Simulation summary

Co4Al4GaGe (P-3m1, no. 164), superlattice, 1/1 stacking | r²SCAN | density of states within about 0.4 eV of the Fermi level: 0.671 states/eV per atom
MgCdTeSe (P4mm, no. 99), superlattice, 4/4 stacking | GGA-PBEsol | density of states within about 0.4 eV of the Fermi level: 0.184 states/eV per atom
Hf2Zr2MnFe3 (P4/mmm, no. 123), superlattice, 4/4 stacking | HISS (remark: doubtful: the cell isn't fully relaxed) | density of states within about 0.4 eV of the Fermi level: 0.650 states/eV per atom | spin polarisation near the Fermi level: -27.07 % | largest spin moment on one atom: 4.388 μB
MnCoFe2 (P4/mmm, no. 123), superlattice, 3/3 stacking | r²SCAN | density of states within about 0.4 eV of the Fermi level: 0.566 states/eV per atom | spin polarisation near the Fermi level: 31.19 % | largest spin moment on one atom: 2.952 μB
Y2SnGe (Amm2, no. 38), superlattice, 1/1 stacking | HISS | density of states within about 0.4 eV of the Fermi level: 0.399 states/eV per atom
Au2MnRhS4 (P2/c), 2 + 2 superlattice | HSE (remark: doubtful: the cell isn't fully relaxed) | density of states within about 0.4 eV of the Fermi level: 0.112 states/eV per atom | spin polarisation near the Fermi level: 99.07 % | largest spin moment on one atom: 3.838 μB
BaSr3In4As2P2 (Cm, no. 8), superlattice, 2/2 stacking | GGA-PBEsol (remark: doubtful) | density of states within about 0.4 eV of the Fermi level: 0.317 states/eV per atom
TaNb2Mo3 (Cmmm) | GGA-PBEsol | density of states within about 0.4 eV of the Fermi level: 0.683 states/eV per atom
Ta2Nb2FePt (Cmme), 1 + 1 superlattice | HSE | density of states within about 0.4 eV of the Fermi level: 0.613 states/eV per atom
Co4Pt2Cu3Ni3 (Pmm2, no. 25), superlattice, 1/1 stacking | TM | density of states within about 0.4 eV of the Fermi level: 1.018 states/eV per atom | spin polarisation near the Fermi level: -63.37 % | largest spin moment on one atom: 1.862 μB
Mg2NiAl (P63/mmc, no. 194) | r²SCAN | density of states within about 0.4 eV of the Fermi level: 0.348 states/eV per atom
Al3BiTe2 (I4/mmm, no. 139) | DFT-LDA | density of states within about 0.4 eV of the Fermi level: 0.339 states/eV per atom